According to optB88-vdW//rev-vdW-DF2, the reaction of adsorbed NiCl2 with adsorbed hydrogen to form adsorbed NiCl and adsorbed HCl on Ni/Si-terminated NiSi(111) carrying 2.6 preadsorbed H atoms per nm² (1.16 nm² cell) (remark: the same calculation in rev-vdW-DF2 missed its lab check on clean surfaces' barriers; the layer rearranges into a higher form than its reference, and a lower one may exist; the barrier may be too low, as DFT didn't follow the whole path) has a reverse activation barrier from the separately adsorbed products of 0.22 eV.

According to HSE06 ΔSCF on r2SCAN geometries, an In atom (neighbours O at 2.07, 2.09, 2.14 and 2.24 Å; H at 1.80 Å; nearest metal Zn at 2.92 Å; 1.8 Å from the defect) at interstitial H (charge -1; as H on metal; nearest metals In at 1.8 Å, In at 1.9 Å, Zn at 2.8 Å, Ga at 2.9 Å and Zn at 3.2 Å) in amorphous In-Ga-Zn-O (In:Ga:Zn = 5:1:3) (remark: not checked against measurements; a learned potential made the glass; usually not the lowest form at this charge; without the cell's charged background, about 0.2 eV higher per unit of positive charge) has a core-level In 3d binding-energy shift (relative to its element's mean in the defect-free film) of -0.09 eV.

At the RPBE on rescaled PBEsol geometries level, an atomic F adsorbate on the (110)-oriented surface of cubic nickel monoaluminide (space group No. 221) (unreconstructed, with the step along [1-11], on the vicinal (5 4 -1) surface with terraces 10.5 Å wide, one F per 9.9 Å of step, with F in the terrace's middle, bonded to 1 Al of the terrace) (remark: not checked against measurements) shows an energy relative to its best terrace site of 0.00 eV.

According to LAK ΔSCF on r2SCAN geometries, a Zn atom (neighbours O at 1.88, 1.92, 2.00 and 2.06 Å; nearest metal Zn at 3.00 Å; 3.07 Å from the defect) at interstitial H (charge +1; as a hydroxyl; nearest metals Zn at 2.3 Å, Ga at 2.5 Å, Zn at 2.5 Å, In at 2.7 Å and Ga at 2.9 Å) in amorphous In-Ga-Zn-O (In:Ga:Zn = 2:1:2) (remark: not checked against measurements; a learned potential made the glass; without the cell's charged background, about 0.2 eV higher per unit of positive charge) has a core-level Zn 2p binding-energy shift (relative to its element's mean in the defect-free film) of -0.13 eV.

At the one-shot HSE06 on r2SCAN+rVV10 orbitals and geometries level, an unsupported 7-cation-layer Hf0.5Zr0.5O2 (112) slab cleaved from the tetragonal P42/nmc phase (indexed on a 3.6 × 3.6 × 5.2 Å cell, Hf and Zr in alternate planes, bare) (remark: not checked against measurements; it may have no barrier to the lower form; only metastable; the k-mesh can miss a band edge) shows an electron affinity (from the bulk band edge, face with the higher vacuum level) of 1.91 eV and an electron affinity (from the bulk band edge, face with the lower vacuum level) of 1.78 eV.

At the r2SCAN+rVV10//rev-vdW-DF2 level, the reaction Al(CH3CH(CH2)CH3)3* → Al(CH3CH(CH2)CH3)2* + CH3CH(CH2)CH3* on Al-terminated RuAl(100) precovered with 1.2 chd per nm² (1.61 nm² cell, chd: 1,3-cyclohexadiene) (remark: the same calculation in rev-vdW-DF2 missed its lab check on clean surfaces' barriers; the path may rise further; any barrier to entering the layer is left out; only an estimate, as no saddle converged) shows an energy of the transition state relative to the gas-phase reactant of -0.94 eV.

At the harmonic transition-state theory on optB88-vdW//rev-vdW-DF2 level, the reaction HCl* → Cl* + H* on Si-terminated TaSi2(10-12) precovered with 5.2 Cl per nm² (1.53 nm² cell) (remark: the same calculation in rev-vdW-DF2 missed its lab check on clean surfaces' barriers; any barrier to entering the layer is left out) shows a log10 of the reaction probability per collision from the gas (300 °C, if the layer doesn't block it) of -1.3.

According to r2SCAN, an O atom (bonded to 2 In and 1 Ga; 3.84 Å from the defect) at interstitial H (charge +1; as a hydroxyl; nearest metals Ga at 2.6 Å, In at 2.7 Å, In at 2.7 Å, Ga at 3.0 Å and Zn at 3.4 Å) in amorphous-phase InGaZnO4 (remark: not checked against measurements; a learned potential made the glass; includes a lasting rearrangement of the glass; without the cell's charged background, about 0.2 eV higher per unit of positive charge; with the core hole its sign may differ) has an initial-state O 1s binding-energy shift (relative to its element's mean in the defect-free film) of -0.14 eV and an initial-state O 1s binding-energy shift (relative to the same atom without the defect) of -0.09 eV.